At the RPBE on rescaled r2SCAN geometries level, (111) cleavage with Bi replacing Cu atoms at the fracture plane in Cu in Fm-3m, #225 (2.01 Bi atoms/nm² (1 per 9 primitive surface cells), charge-neutral supercell, cleaved between atomic layers 2.06 Å apart) (remark: the same calculation in r2SCAN missed its lab check) shows a change in relaxed work of separation per Bi atom (bulk-to-surface segregation energy, negative if embrittling) of -2.29 eV and a change in relaxed work of separation ΔW<sub>sep</sub>/W<sub>sep</sub>,0 relative to the pure crystal of -31.4 %.